First-principles data

At the RPBE//rev-vdW-DF2 level, CH3CH2O(a) → CH3CHO(a) + H(a) on the Rh(111) facet shows a reaction barrier measured from the adsorbed reactant of 0.70 eV.
At the RPBE//rev-vdW-DF2 level, the reaction C2H6* → 2 CH3* on Ru(10-11) (remark: only an estimate, as no saddle converged; the reactant is unbound in this method, so this means little) shows a reaction barrier measured from the adsorbed reactant of 2.08 eV.
According to optB88-vdW//rev-vdW-DF2, CH3NHCH(a) → CH3NHC(a) + H(a) on the Mo(110) facet (remark: the same calculation in rev-vdW-DF2 missed its lab check) has a reaction barrier measured from the adsorbed reactant of 0.37 eV.